DFT results

GeVO$_4$ (space group Cmmm, No. 65)
functional: r2SCAN+U
frequency of the softest optical mode at the Brillouin-zone center: 163 cm-1